| crystal | symmetry | method | remark | formation energy per atom [eV/atom] |
|---|---|---|---|---|
| LiC6 | P6/mmm | rSCAN | doubtful: it includes the strain energy of another functional's geometry | -0.12 |
| CdDyLaZn | F$\bar{4}$3m, No. 216 | SevenNet-l3i5 (machine-learned potential) | - | -0.30 |
| S$_{6}$SnTaTi | R3, No. 146 | r2SCAN+D3(BJ) | - | -1.09 |
| S$_{4}$Y$_{2}$Zn | Fd$\bar{3}$m, No. 227 | GGA-PBEsol | - | -1.72 |